| Crystal | Space group | System | Method | Computed band gap [eV] |
|---|---|---|---|---|
| As1 Mg4 P2 Rb1 | P4/mmm | +3.6% uniaxial strain along [100] | HSE06 | 1.80 |
| LaYGa2Al2 | P-3m1 | - | rev-vdW-DF2 | 0.00 |
| La2 Rh1 | R-3m | -2.4% biaxial strain in the (0001) plane, other dimensions held | HSE06 | 0.00 |
| tetragonal KN3 | I4/mcm | - | DD-r²SCANH | 7.70 |